First-principles data

| crystal | symmetry | case | method | remark | formation enthalpy [eV] |
|---|---|---|---|---|---|
| Cd3Zn3SeTe5 | P3m1 | neutral Te-on-Zn antisite (next to 1 Se and 3 Te), 36-atom cell, from the pure elements | vdW-DF | doubtful: it includes the strain energy of another functional's geometry | 3.05 |
| Pd5SnGe | #123 | neutral Pd-on-Sn antisite defect (Pd_Sn), relative to the pure elements, supercell of 28 atoms | HSE06 | doubtful: it includes the strain energy of another functional's geometry | 2.40 |